Ag3Au4Zn4 [P-1] | DFT (r2SCAN) | intraband plasma frequency 6.76 eV | r.m.s. Fermi speed 10.7 ×10⁵ m/s | λ × ρ_0 12.0 ×10⁻¹⁶ Ω m² | lowest Drude plasma frequency 6.22 eV | max. plasma freq. 7.42 eV | product of bulk resistivity and mean free path (ρ_0λ) along the optimal axis 10.1 ×10⁻¹⁶ Ω m²
Nb5Mn4Fe [P4/mmm] | DFT (r2SCAN) | intraband plasma frequency 3.89 eV | r.m.s. Fermi speed 3.90 ×10⁵ m/s | λ × ρ_0 16.2 ×10⁻¹⁶ Ω m² | lowest Drude plasma frequency 3.56 eV | max. plasma freq. 4.04 eV | product of bulk resistivity and mean free path (ρ_0λ) along the optimal axis 14.2 ×10⁻¹⁶ Ω m²
Y2AsTe [P6_3/mmc] | r2SCAN+rVV10 | intraband plasma frequency 3.46 eV | r.m.s. Fermi speed 5.31 ×10⁵ m/s | λ × ρ_0 22.2 ×10⁻¹⁶ Ω m² | lowest Drude plasma frequency 1.22 eV | max. plasma freq. 4.15 eV | product of bulk resistivity and mean free path (ρ_0λ) along the optimal axis 15.6 ×10⁻¹⁶ Ω m²
Dy3Se4 [I-43d] | DFT (r2SCAN) | intraband plasma frequency 2.58 eV | r.m.s. Fermi speed 2.99 ×10⁵ m/s | λ × ρ_0 23.1 ×10⁻¹⁶ Ω m²
Ba2NiIrIn4 [Amm2] | DFT (r2SCAN) | intraband plasma frequency 3.47 eV | r.m.s. Fermi speed 4.86 ×10⁵ m/s | λ × ρ_0 20.8 ×10⁻¹⁶ Ω m² | lowest Drude plasma frequency 3.09 eV | max. plasma freq. 3.85 eV | product of bulk resistivity and mean free path (ρ_0λ) along the optimal axis 17.4 ×10⁻¹⁶ Ω m²
Ca5LaMg4 [P4/mmm] | DFT (r2SCAN) | intraband plasma frequency 3.23 eV | r.m.s. Fermi speed 3.98 ×10⁵ m/s | λ × ρ_0 21.1 ×10⁻¹⁶ Ω m² | lowest Drude plasma frequency 1.67 eV | max. plasma freq. 3.78 eV | product of bulk resistivity and mean free path (ρ_0λ) along the optimal axis 16.1 ×10⁻¹⁶ Ω m²
La2AuSi2 [C2/m] | DFT (r2SCAN) | intraband plasma frequency 1.70 eV | r.m.s. Fermi speed 2.43 ×10⁵ m/s | λ × ρ_0 46.7 ×10⁻¹⁶ Ω m² | lowest Drude plasma frequency 1.62 eV | max. plasma freq. 1.75 eV | product of bulk resistivity and mean free path (ρ_0λ) along the optimal axis 40.5 ×10⁻¹⁶ Ω m²
NbPdGa [I4mm] | DFT (r2SCAN) | intraband plasma frequency 4.57 eV | r.m.s. Fermi speed 5.49 ×10⁵ m/s | λ × ρ_0 14.3 ×10⁻¹⁶ Ω m² | lowest Drude plasma frequency 4.00 eV | max. plasma freq. 4.84 eV | product of bulk resistivity and mean free path (ρ_0λ) along the optimal axis 11.9 ×10⁻¹⁶ Ω m²
Sc2MnRh5B2 [P4/mbm] | DFT (r2SCAN) | intraband plasma frequency 3.20 eV | r.m.s. Fermi speed 3.90 ×10⁵ m/s | λ × ρ_0 19.8 ×10⁻¹⁶ Ω m² | lowest Drude plasma frequency 2.15 eV | max. plasma freq. 4.64 eV | product of bulk resistivity and mean free path (ρ_0λ) along the optimal axis 9.71 ×10⁻¹⁶ Ω m²
Sc7Ir2Te2 [Imm2] | DFT (r2SCAN) | intraband plasma frequency 1.40 eV | r.m.s. Fermi speed 1.76 ×10⁵ m/s | λ × ρ_0 48.3 ×10⁻¹⁶ Ω m² | lowest Drude plasma frequency 0.62 eV | max. plasma freq. 2.05 eV | product of bulk resistivity and mean free path (ρ_0λ) along the optimal axis 24.0 ×10⁻¹⁶ Ω m²
In2S [P31m] | r2SCAN+rVV10 | intraband plasma frequency 1.35 eV | r.m.s. Fermi speed 3.81 ×10⁵ m/s | λ × ρ_0 110 ×10⁻¹⁶ Ω m² | lowest Drude plasma frequency 1.11 eV | max. plasma freq. 1.45 eV | product of bulk resistivity and mean free path (ρ_0λ) along the optimal axis 97.9 ×10⁻¹⁶ Ω m²
LaScNi2Si4 [Amm2] | DFT (r2SCAN) | intraband plasma frequency 4.31 eV | r.m.s. Fermi speed 5.65 ×10⁵ m/s | λ × ρ_0 15.7 ×10⁻¹⁶ Ω m² | lowest Drude plasma frequency 3.43 eV | max. plasma freq. 4.76 eV | product of bulk resistivity and mean free path (ρ_0λ) along the optimal axis 13.1 ×10⁻¹⁶ Ω m²
ZrAu6In [Pmm2] | DFT (r2SCAN) | intraband plasma frequency 4.15 eV | r.m.s. Fermi speed 5.53 ×10⁵ m/s | λ × ρ_0 17.4 ×10⁻¹⁶ Ω m² | lowest Drude plasma frequency 3.70 eV | max. plasma freq. 4.76 eV | product of bulk resistivity and mean free path (ρ_0λ) along the optimal axis 13.4 ×10⁻¹⁶ Ω m²
Pd2AlSn [P4/mmm] | DFT (r2SCAN) | intraband plasma frequency 6.28 eV | r.m.s. Fermi speed 10.0 ×10⁵ m/s | λ × ρ_0 12.9 ×10⁻¹⁶ Ω m² | lowest Drude plasma frequency 4.86 eV | max. plasma freq. 6.89 eV | product of bulk resistivity and mean free path (ρ_0λ) along the optimal axis 10.8 ×10⁻¹⁶ Ω m²
L11 NiCu [R-3m] | DFT (r2SCAN) | intraband plasma frequency 5.70 eV | r.m.s. Fermi speed 4.94 ×10⁵ m/s | λ × ρ_0 7.81 ×10⁻¹⁶ Ω m² | lowest Drude plasma frequency 5.25 eV | max. plasma freq. 5.92 eV | product of bulk resistivity and mean free path (ρ_0λ) along the optimal axis 7.07 ×10⁻¹⁶ Ω m²
La5PtTe4 [I4/mmm] | r2SCAN+rVV10 | intraband plasma frequency 2.47 eV | r.m.s. Fermi speed 3.18 ×10⁵ m/s | λ × ρ_0 28.5 ×10⁻¹⁶ Ω m² | lowest Drude plasma frequency 1.59 eV | max. plasma freq. 2.81 eV | product of bulk resistivity and mean free path (ρ_0λ) along the optimal axis 23.4 ×10⁻¹⁶ Ω m²
Tb6FeSb2 [P-62m] | r2SCAN+rVV10 | intraband plasma frequency 2.02 eV | r.m.s. Fermi speed 2.39 ×10⁵ m/s | λ × ρ_0 31.5 ×10⁻¹⁶ Ω m² | lowest Drude plasma frequency 1.92 eV | max. plasma freq. 2.22 eV | product of bulk resistivity and mean free path (ρ_0λ) along the optimal axis 25.5 ×10⁻¹⁶ Ω m²
La8CuSn2 [C2/m] | DFT (r2SCAN) | intraband plasma frequency 1.83 eV | r.m.s. Fermi speed 2.02 ×10⁵ m/s | λ × ρ_0 32.4 ×10⁻¹⁶ Ω m² | lowest Drude plasma frequency 1.48 eV | max. plasma freq. 2.01 eV | product of bulk resistivity and mean free path (ρ_0λ) along the optimal axis 28.2 ×10⁻¹⁶ Ω m²
Sc4Cu3Ga [R-3m] | DFT (r2SCAN) | intraband plasma frequency 4.64 eV | r.m.s. Fermi speed 4.60 ×10⁵ m/s | λ × ρ_0 10.9 ×10⁻¹⁶ Ω m² | lowest Drude plasma frequency 4.56 eV | max. plasma freq. 4.68 eV | product of bulk resistivity and mean free path (ρ_0λ) along the optimal axis 10.6 ×10⁻¹⁶ Ω m²
CaNi2Sb [R-3m] | DFT (r2SCAN) | intraband plasma frequency 4.69 eV | r.m.s. Fermi speed 5.38 ×10⁵ m/s | λ × ρ_0 13.5 ×10⁻¹⁶ Ω m² | lowest Drude plasma frequency 1.91 eV | max. plasma freq. 5.58 eV | product of bulk resistivity and mean free path (ρ_0λ) along the optimal axis 9.89 ×10⁻¹⁶ Ω m²
CaCuSn [Pnma] | DFT (r2SCAN) | intraband plasma frequency 3.84 eV | r.m.s. Fermi speed 5.31 ×10⁵ m/s | λ × ρ_0 18.9 ×10⁻¹⁶ Ω m² | lowest Drude plasma frequency 3.11 eV | max. plasma freq. 4.70 eV | product of bulk resistivity and mean free path (ρ_0λ) along the optimal axis 12.7 ×10⁻¹⁶ Ω m²
SrPt2In2 [P2_1/m] | DFT (r2SCAN) | intraband plasma frequency 4.51 eV | r.m.s. Fermi speed 6.37 ×10⁵ m/s | λ × ρ_0 16.0 ×10⁻¹⁶ Ω m² | lowest Drude plasma frequency 3.22 eV | max. plasma freq. 5.30 eV | product of bulk resistivity and mean free path (ρ_0λ) along the optimal axis 11.5 ×10⁻¹⁶ Ω m²
YRh2B2 [Fddd] | DFT (r2SCAN) | intraband plasma frequency 3.89 eV | r.m.s. Fermi speed 4.60 ×10⁵ m/s | λ × ρ_0 16.0 ×10⁻¹⁶ Ω m² | lowest Drude plasma frequency 3.03 eV | max. plasma freq. 5.05 eV | product of bulk resistivity and mean free path (ρ_0λ) along the optimal axis 9.82 ×10⁻¹⁶ Ω m²
CaPdAu [Imma] | DFT (r2SCAN) | intraband plasma frequency 4.32 eV | r.m.s. Fermi speed 7.11 ×10⁵ m/s | λ × ρ_0 19.6 ×10⁻¹⁶ Ω m² | lowest Drude plasma frequency 3.91 eV | max. plasma freq. 4.79 eV | product of bulk resistivity and mean free path (ρ_0λ) along the optimal axis 17.0 ×10⁻¹⁶ Ω m²